Task: estimate the r2SCAN meta-GGA result for the (20-21) surface of Sc3Sn (P63/mmc).
Answer: E_surf 1.16 J/m²

Task: estimate the r2SCAN meta-GGA result for the (101) surface of Cd3SiO5 (P4/nmm).
Answer: E_surf 0.94 J/m²